DFT results

- clean (100) surface of silicon with p(2×2) ordering of buckled dimers, Si atom (in C3H9Si; bonded to 3 C, and to Si of the surface) of the adsorbed product of the step SiMe3Cl → SiMe3* + Cl*, coverage 0.85 × 10¹⁴ cm⁻²: r2SCAN on r2SCAN+rVV10 geometries (remark: the product may have lower forms) ground-state QTAIM charge of Si 2.40 e, final-state partial charge on Si from Bader analysis, including the charge of the core hole 0.99 e, extra electrons in the adsorbate's Bader volumes with the core hole relative to the ground state (overestimate of charge transfer) 1.06
- β-Si₃N₄(0001) termination carrying 6.0 NH₂ + 6.0 NH per nm², Si atom (in ClHSi; bonded to H and Cl, and to N of the surface) of the adsorbed product of the step N-SiH2Cl* + H → N-SiHCl* + H2 (earlier: SiH2Cl2 binds at N-H and loses Cl as HCl), coverage 0.67 × 10¹⁴ cm⁻²: r2SCAN on r2SCAN+rVV10 geometries (remark: the product may have lower forms) ground-state QTAIM charge of Si 2.12 e, ground-state μ_spin(Si) 0.28 μ_B
- bare TiN(100) surface, Si atom (in C3H9Si; bonded to 3 C, and to N of the surface) of the adsorbed product of the step SiMe3(NMe2) → SiMe3* + NMe2*, coverage 0.86 × 10¹⁴ cm⁻²: r2SCAN on r2SCAN+rVV10 geometries (remark: the product may have lower forms) ground-state QTAIM charge of Si 2.83 e
- interstitial Si in amorphous MoN, initially placed in the largest voids and relaxed, averaged over sites: r2SCAN meta-GGA (remark: a learned potential made the glass) Bader charge of Si at the transition state of the easiest hop 1.92 e, V_Bader(Si) at the lowest-barrier saddle point 7.8 Å3, m_Si at the transition state (TS) of the lowest-barrier hop 0.0 μ_B, nearest-neighbor distance of Si at the saddle point of the lowest-barrier hop 1.75 Å
- bare RuAl(110) surface, Si atom (bonded to 2 C and 2 Cl) of intact adsorbed SiMe2Cl2, coverage 1.00 × 10¹⁴ cm⁻²: r2SCAN on r2SCAN+rVV10 geometries (remark: at best metastable, as a reacted form is lower) ground-state QTAIM charge of Si 2.80 e, final-state partial charge on Si from Bader analysis, including the charge of the core hole 1.82 e, extra electrons in the adsorbate's Bader volumes with the core hole relative to the ground state (overestimate of charge transfer) 0.65
- α-cristobalite SiO2(101) with 4.9 single silanols per nm², Si atom (in C3H7ClSi; bonded to C and Cl, and to O of the surface) of the adsorbed product of the step O-Si(nPr)Cl2* + H → O-Si(nPr)Cl* + HCl (earlier: Si(nPr)Cl3 binds at O-H and loses Cl as HCl), coverage 0.61 per nm²: r2SCAN on r2SCAN+rVV10 geometries (remark: the product may have lower forms) ground-state QTAIM charge of Si 2.19 e, final-state partial charge on Si from Bader analysis, including the charge of the core hole 1.87 e, ground-state μ_spin(Si) 0.29 μ_B, Si atomic spin moment (core-hole state) 0.33 μ_B, extra electrons in the adsorbate's Bader volumes with the core hole relative to the ground state (overestimate of charge transfer) 0.28
- InP (space group F-43m), silicon on a phosphorus site at an antiphase domain boundary lying on (110), after shear displacement parallel to the boundary plane, starting from the ideal structure, defect charge q = -1: r2SCAN meta-GGA silicon Bader net charge at the nearest site to the fault plane 0.16 e, nearest-neighbour distance of Si at the site closest to the fault plane 2.272 Å, Bader charge of Si far from the fault -0.44 e, dNN(Si) far from the fault 2.532 Å
- Si₂N₂O (space group Cmc2₁), N–N complex (N_O–N_O), charge 0, atom: Si with 4 N at 1.70 to 1.74 Å, 1.7 Å from the defect: r2SCAN meta-GGA Si Bader charge q (ground state) 3.08 e, shift in the QTAIM atomic charge of Si from its value in the defect-free crystal -0.05 e
- pristine molybdenum (110) substrate, Si atom (bonded to O and 3 C) of intact adsorbed SiMe3(OMe), coverage 0.89 × 10¹⁴ cm⁻²: r2SCAN on r2SCAN+rVV10 geometries (remark: the hole is probably overscreened in this small cell) final-state partial charge on Si from Bader analysis, including the charge of the core hole 2.15 e, extra electrons in the adsorbate's Bader volumes with the core hole relative to the ground state (overestimate of charge transfer) 0.41
- bare CoSi₂(111) slab whose topmost trilayer is Si–Co–Si, surface Si atom (bonded to 3 Co, and to N of the adsorbate; 0.2 Å above the adsorbate-free surface's top heavy atom) beside intact adsorbed SiH2(NHtBu)2, coverage 0.91 × 10¹⁴ cm⁻²: r2SCAN on r2SCAN+rVV10 geometries (remark: at best metastable, as a reacted form is lower) ground-state QTAIM charge of Si 0.76 e, final-state partial charge on Si from Bader analysis, including the charge of the core hole -0.04 e
- pristine (010) facet of Pnma NiSi (smallest lattice constant b), surface Si atom (bonded to 4 Ni and Si, and to Si of the adsorbate; 0.2 Å above the adsorbate-free surface's top heavy atom; one of 2 alike) beside reacted SiF2 (split into FSi (on Ni and Si) and F (on Si)), coverage 0.89 × 10¹⁴ cm⁻²: r2SCAN on r2SCAN+rVV10 geometries (remark: the thin slab distorts; the surface is metastable, as it has a lower form; other products may be lower) ground-state QTAIM charge of Si 0.20 e, final-state partial charge on Si from Bader analysis, including the charge of the core hole -0.67 e, range (max − min) of Si 2p3/2 shifts over like atoms in the initial-state approximation 0.05 eV
- 4H-SiC (space group P6₃mc), vacancy–P complex (Vac_C–P_C), 4H phase, +1 charge state, occupying two C sites, one coordinated by 4 Si at 1.89 Å and the other by 4 Si at 1.88–1.90 Å: r2SCAN meta-GGA mean Bader charge on 2 Si atoms at 3.3 Å from the defect centre 2.67 e, mean Bader charge on 2 C atoms at 3.3 Å from the defect centre -2.64 e, QTAIM charge of a single C atom 4.0 Å away from the defect centre -2.73 e, QTAIM charge of a single C atom 4.4 Å away from the defect centre -2.65 e, mean Bader charge on 2 C atoms at 4.6 Å from the defect centre -2.72 e
- Mo₂N (space group I4₁/amd), Si diffusion via vacancies, occupying the Mo lattice site, associated with a missing Mo atom: r2SCAN meta-GGA Bader charge on Si at the saddle point 0.71 e, μ(Si) at the transition state 0.0 μ_B, relaxation volume at the saddle point 3.1 Å3, closest Si-N contact in the saddle-point configuration 1.78 Å
- Si0.5Ge0.5(100), with OH on each dimer's Si and H on its Ge, on alternate sides of the row, surface Si atom (bonded to O, Si and Ge, and to O of the adsorbate; 1.4 Å below the adsorbate-free surface's top heavy atom) beside reacted acetylacetone (enol) (inserted into a surface Ge-Si bond), coverage 0.82 per nm²: r2SCAN on r2SCAN+rVV10 geometries (remark: one random arrangement of the alloy; other products may be lower) ground-state QTAIM charge of Si 1.69 e, final-state partial charge on Si from Bader analysis, including the charge of the core hole 1.13 e
- ZnO, Si–N complex (Si_Zn–N_O), charge +1, atom: Si with 1 N at 1.69 Å and 3 O at 1.69 Å, part of the defect: r2SCAN meta-GGA Si Bader charge q (ground state) 3.14 e
- clean (0001) face of Al₂O₃ in the alpha phase, Si atom (in SiH3; bonded to 3 H, and to O of the surface) of reacted SiH3Cl (split into SiH3 (on O) and Cl (on Al)), coverage 0.73 × 10¹⁴ cm⁻²: r2SCAN on r2SCAN+rVV10 geometries (remark: other products may be lower) ground-state QTAIM charge of Si 2.77 e, final-state partial charge on Si from Bader analysis, including the charge of the core hole 2.08 e, extra electrons in the adsorbate's Bader volumes with the core hole relative to the ground state (overestimate of charge transfer) 0.30
- Ru(0001)-(2×2) with 0.25 ML of O in hcp sites, Si atom (in Cl4Si2; bonded to 2 Cl and Si, and to O of the surface) of reacted Si2Cl6 (split into Cl4Si2 (on O and Ru) and 2 × Cl (on Ru)), coverage 0.99 × 10¹⁴ cm⁻²: r2SCAN on r2SCAN+rVV10 geometries (remark: other products may be lower) ground-state QTAIM charge of Si 2.04 e, final-state partial charge on Si from Bader analysis, including the charge of the core hole 1.50 e, extra electrons in the adsorbate's Bader volumes with the core hole relative to the ground state (overestimate of charge transfer) 0.87
- InGaZnO₄ (space group P2/m), vacancy–Si complex (Vac_In–Si_Ga), Ga and Zn ordered in rows, charge -2, on the In site with 6 O at 2.15 to 2.21 Å, atom: Si with 4 O at 1.62 to 1.68 Å, part of the defect: r2SCAN meta-GGA Si Bader charge q (ground state) 3.20 e
- W (space group Im-3m), Si substituting for W at the unstable stacking fault for 1/2[11-1] slip on (112): r2SCAN meta-GGA silicon Bader net charge at the nearest site to the fault plane -0.48 e, nearest-neighbour distance of Si at the site closest to the fault plane 2.606 Å, Bader charge of Si far from the fault -0.40 e, dNN(Si) far from the fault 2.744 Å, relaxation volume Ω_rel in the bulk-like region distant from the fault -3.3 Å3
- Os (space group P6₃/mmc), substitutional Si impurity: r2SCAN meta-GGA net Bader charge of silicon 0.63 e, Si site moment, m(Si) 0.0 μ_B, relaxation volume ΔV_rel -1.1 Å3, d_min(Si-Os) 2.68 Å
- bare NiAl(110) surface, Si atom (bonded to 3 H, and to 2 Ni of the surface; one of 2 alike) of intact adsorbed Si2H6, coverage 1.08 × 10¹⁴ cm⁻²: r2SCAN on r2SCAN+rVV10 geometries (remark: partly dissociated, with a bond stretched by over 18%) ground-state QTAIM charge of Si 1.70 e, final-state partial charge on Si from Bader analysis, including the charge of the core hole 0.59 e, extra electrons in the adsorbate's Bader volumes with the core hole relative to the ground state (overestimate of charge transfer) 1.19
- bare C54-TiSi2(001), Si atom (bonded to 2 H and 2 I) of intact adsorbed SiH2I2, coverage 0.64 per nm²: r2SCAN on r2SCAN+rVV10 geometries (remark: the thin slab distorts; the surface is metastable, as it has a lower form; at best metastable, as a reacted form is lower) ground-state QTAIM charge of Si 2.13 e, final-state partial charge on Si from Bader analysis, including the charge of the core hole 0.82 e, extra electrons in the adsorbate's Bader volumes with the core hole relative to the ground state (overestimate of charge transfer) 1.14
- W₂C (space group P-31m), migration of the Si interstitial: r2SCAN meta-GGA Q_Bader(Si), lowest-energy state 0.50 e, magnetic moment of Si in the lowest-energy state 0.0 μ_B, ground-state relaxation volume 12.3 Å3, minimum Si-C distance in the ground state 1.94 Å, minimum Si-W distance in the ground state 2.39 Å
- Ru(0001)–amorphous SiO₂–Ru(0001) junction with O added at an areal density of 1.1 nm⁻², Si atom (bonded to 3 O at 1.62 to 1.67 Å and 1 Si at 2.49 Å; 1.3 Å from the defect's centre; 2.9 Å into the amorphous SiO2 from the electrode's outer plane) at an O vacancy (3.8 Å into the amorphous SiO2 from the electrode's outer plane) in a stack: r2SCAN meta-GGA (remark: one small model of the interface) ground-state QTAIM charge of Si 2.60 e, number of electrons gained by the core-ionized atom in bands within ~1 eV of EF 0.01
- Ti-site Si in amorphous TiSi, sample mean, one value per site: r2SCAN meta-GGA (remark: a learned potential made the glass) Si Bader charge -0.48 e, V_Bader(Si) 17.6 Å3, magnetic moment of the silicon atom, m(Si) 0.0 μ_B, nearest-neighbor distance of Si 2.46 Å
- a-HfO₂ functionalized with OH at 6.7 groups/nm², Si atom (in Cl3Si; bonded to 3 Cl, and to O of the surface) of reacted SiCl4 (split into Cl3Si (on O) and Cl (on Hf)), coverage 0.84 × 10¹⁴ cm⁻²: r2SCAN on r2SCAN+rVV10 geometries (remark: one small patch, and a learned potential made the glass; other products may be lower) ground-state QTAIM charge of Si 2.99 e, final-state partial charge on Si from Bader analysis, including the charge of the core hole 2.64 e, extra electrons in the adsorbate's Bader volumes with the core hole relative to the ground state (overestimate of charge transfer) 0.29
- HfZrO4 (space group Pc), Si on Hf's site next to Si on Hf's site, polar orthorhombic phase, Hf and Zr in alternate (001) planes, charge 0, atom: Si with 5 O at 1.70 to 1.87 Å, part of the defect: r2SCAN meta-GGA Si Bader charge q (ground state) 3.18 e
- amorphous HfO2 and amorphous SiO2 between TiN(001) electrodes with 1.7 more O per nm², Si atom (bonded to 4 O at 1.60 to 1.68 Å; 3.1 Å into the amorphous SiO2 from the electrode's outer plane) in a stack: r2SCAN meta-GGA (remark: one small model of the interface) ground-state QTAIM charge of Si 3.34 e, number of electrons gained by the core-ionized atom in bands within ~1 eV of EF 0.00
- MgO(111) after surface hydroxylation, with 13.1 OH/nm² in bridging positions, Si atom (in C3H9Si; bonded to 3 C, and to O of the surface) of the adsorbed product of the step O-H* + SiMe3(NMe2) → O-SiMe3* + HNMe2, coverage 1.09 × 10¹⁴ cm⁻²: r2SCAN on r2SCAN+rVV10 geometries (remark: the product may have lower forms) ground-state QTAIM charge of Si 2.91 e, final-state partial charge on Si from Bader analysis, including the charge of the core hole 2.26 e, extra electrons in the adsorbate's Bader volumes with the core hole relative to the ground state (overestimate of charge transfer) 0.27